Calculated properties

Within the RPA on parting layers (on PBEsol's orbitals, with r2SCAN+rVV10's spacing and relaxation), WRe3ON7H4 [Pm] is found to have an exfoliation energy by the RPA of 110.1 meV/Å².